Simulation summary

With HSE06, we obtain for Rb3Y3Te2S4 in No. 164 a computed bandgap of 1.3 eV.
With HSE06, we obtain for NaZn4Sb3 in No. 166 a computed bandgap of 0.0 eV.